DFT results

Calculations on CaMgTe2 in Cmcm with LMBJ yield a me* of 0.75 m_e.